Q: What does HSE06 give for MgCu₂SiSe₄ (Pmn2₁)?
A: The calculated electronic band gap is 2.15 eV.

Task: estimate the r2SCAN result for BaPdBiO₆ (P312).
Answer: formation energy per atom -1.22 eV atom⁻¹